{"formula": "Hf2CuGe2", "sg": "C2/m", "case": "(100) surface, 8.9 Å film", "xc": "LDA", "work function [eV]": 4.32}
{"formula": "(100)-oriented Ca2Ga2Sr surface", "sg": "I4/mmm", "case": "14.5 Å film", "xc": "vdW-DF", "work function [eV]": 1.72}
{"formula": "Ag5Ga4", "sg": "I4/mmm", "case": "(110) surface, 21.0 Å film", "xc": "PBEsol", "remark": "doubtful: the cells may differ in a second way, such as a distortion that only some of them made, so their differences needn't come from the stated change", "work function [eV]": 4.42}
{"formula": "SrSc4Ni5", "sg": "P4/mmm", "case": "(110) surface, 9.0 Å film", "xc": "HSE06", "work function [eV]": 3.06}
{"formula": "(110)-oriented C2OSc8 surface", "sg": "C2/m", "case": "16.8 Å film", "xc": "HSE06", "work function [eV]": 3.02}
{"formula": "SrAu6Si", "sg": "R-3m", "case": "(11-20) surface, 10.1 Å film", "xc": "HSE06", "work function [eV]": 4.52}
{"formula": "(100)-oriented AsFe2NSr surface", "sg": "Cmcm", "case": "3.9 Å film", "xc": "r2SCAN", "work function [eV]": 3.17}
{"formula": "LaO3", "sg": "Cmcm", "case": "(001) surface, 10.4 Å film", "xc": "r²SCAN+D3(BJ)-ATM", "work function [eV]": 4.01}